Calculated properties

At the r2SCAN meta-GGA level, tetragonal FePd2 (I4/mmm) shows a modulus of elasticity in shear of 41.6 GPa, a Young's modulus E of 115 GPa, a Poisson coefficient of 0.39, a calculated density of 10.4 g cm⁻³, a K of 169 GPa and a universal elastic anisotropy (A_U) of 5.8. According to r²SCAN+rVV10, triclinic C8H10ClN3O (P-1) has a heat of formation of -0.21 eV atom⁻¹. According to r2SCAN meta-GGA, tetragonal BaMgAsF (P4/nmm) has a K/μ of 1.64, a P-wave velocity V_P of 4.39 km/s, a v_t of 2.55 km/s, a mean sound velocity v_m of 2.82 km/s, a θ_Debye of 295 K and a minimum phonon thermal conductivity of 0.65 W/m-K. According to r²SCAN+U+rVV10, monoclinic Tl3VCl6 (P2_1/c) has an average Tl Bader charge of 0.76 e, an average V Bader charge of 1.79 e and an average Cl Bader charge of -0.68 e.